Simulation summary

DFT-r2SCAN gives Ba2CaBiO5 (barium calcium bismuth oxide) (Cmc2_1, orthorhombic) a formation energy per atom of -2.34 eV per atom.
DFT-r2SCAN gives Y2Pt4In3Ge (yttrium platinum indium germanide) (P-4m2, tetragonal) a formation energy per atom of -0.78 eV per atom.